Computed values

At the r²SCAN shifted to the HSE06 gap level, Rb2Ag4S3 (space group C2/m, monoclinic) shows a refractive index at 589 nm for light polarized along b of 2.58, a refractive index nearly perpendicular to (100) at a wavelength of 589 nm of 2.61 and a 589 nm refractive index for polarization 3° off the c-axis of 2.78.
At the r²SCAN shifted to the HSE06 gap + spin-orbit coupling level, CsK2TaPo4 (space group I-42m, tetragonal) shows an ordinary refractive index at 589 nm of 2.93 and a RI at 589 nm (along c) of 2.83.
According to r²SCAN+U shifted to the HSE06 gap, FeCrO4F (space group C2/c, monoclinic) has a RI at 589 nm (along c) of 2.23, a refractive index at 589 nm for light polarized along b of 2.33 and a refractive index at 589 nm normal to the bc plane of 2.44.
At the r²SCAN+U+rVV10 shifted to the HSE06 gap level, TlAgFe2Cl8 (space group R-3) shows an ordinary refractive index at 589 nm of 2.12 and a RI at 589 nm (along c) of 2.07.
According to r²SCAN+U shifted to the HSE06 gap, GdCoTeO6 (space group P-31c, trigonal) has an ordinary refractive index at 589 nm of 2.08 and a RI at 589 nm (along c) of 2.00.
According to r²SCAN+rVV10 shifted to the HSE06 gap, KLaSe2 (space group P6_3/mmc, hexagonal) has an ordinary refractive index at 589 nm of 2.44 and a RI at 589 nm (along c) of 2.29.
According to r²SCAN shifted to the HSE06 gap, BaCu2F8 (space group C2, monoclinic) has a na(589 nm) of 1.75, a refractive index at 589 nm for light polarized along b of 1.77 and a refractive index n for 589 nm light polarised normal to (001) of 1.92.
At the r²SCAN shifted to the HSE06 gap level, Sn6SiO8 (space group P6_3mc, hexagonal) shows an ordinary refractive index at 589 nm of 2.46 and a RI at 589 nm (along c) of 2.36.